First-principles data

Ru(0001), with a quarter layer of O in hcp hollows (2×2), surface Ru atom (bonded to H and 9 Ru, and to Al of the adsorbate; 1.2 Å below the adsorbate-free surface's top heavy atom) beside intact adsorbed AlHMe2, coverage 0.99 per nm² by PBEsol ΔSCF on r2SCAN+rVV10 geometries (remark: its lab check passed, but had no case like this; partly dissociated, with a bond stretched by over 18%; at best metastable, as a reacted form is lower) -> BE(Ru 3d5/2) relative to the Fermi edge with single-line experimental calibration 279.67 eV, Ru 3d5/2 binding energy shift relative to the substrate peak -0.32 eV
bare RuAl(110), surface Ru atom (bonded to 6 Al and 4 Ru, and to Al of the adsorbate; level with the adsorbate-free surface's top heavy atom) beside intact adsorbed AlHMe2, coverage 1.00 per nm² by r2SCAN ΔSCF on r2SCAN+rVV10 geometries (remark: its lab check passed, but had no case like this; partly dissociated, with a bond stretched by over 18%; its calibration, in a metal, may not carry over; at best metastable, as a reacted form is lower) -> BE(Ru 3d5/2) relative to the Fermi edge with single-line experimental calibration 278.54 eV